First-principles data

crystal; space group; system; method; remark; result
Zr₄SiC₂; Cmcm; -; r2SCAN; -; calculated bandgap energy 0.00 eV
Ti₈Ta₄Sn₅C₈; P-6m2; -; r2SCAN; -; bulk modulus B 169 GPa
KZr₃O₂N₂; P-3m1; -; r2SCAN; the magnetic order is undecided; net spin moment 0.09 μB per atom
hR24-WB₃; -; (11-23)-oriented surface; r2SCAN; -; surface energy γ 3.02 J/m^2
Mo₃Sb; Pm-3n; (100)-oriented surface; r2SCAN; -; work function 4.13 eV
Mg₁₇Zn₅Ga₂Se₂₄; Pm; -; HSEsol; -; enthalpy of formation -1.18 eV per atom
Ag₃NbO₄; C2/c; -; r2SCAN; -; net spin moment 0.00 μB per atom
Ta₄Os₄Ir₄Zn₃Al; P-43m; -; r2SCAN; -; enthalpy of formation -0.49 eV per atom
NiTi₃S₆; R3m; -; PBEsol; -; enthalpy of formation -1.24 eV per atom
SnGe8; P-3; (2-1-11) surface; r2SCAN+rVV10; -; surface energy γ 1.20 J/m^2
Fe₉Co₁₇Al₆; Fm-3m; -; r2SCAN; -; net spin moment 1.59 μB per atom
thenardite-type Cd₂SiO₄; -; -; DD-r2SCANH with spin-orbit coupling; -; difference between the lowest direct and fundamental band gaps (E_dir − Eg) in DD-r2SCANH 0.11 eV